Computed values

m-hafnia, Sc substituting for Hf neighboring W substituting for Hf, charge +2, spin 1/2, about C1 symmetry, nucleus: Hf with 7 O at 2.03 to 2.20 Å, 2.14 Å from the atom with the most spin by DD-PBE0 on HSE06 geometries (remark: the isotropic part lacks core polarization) → isotropic ¹⁷⁷Hf hyperfine coupling a -18.2 MHz, axial ¹⁷⁷Hf hyperfine coupling b (A∥ = a + 2b) -0.77 MHz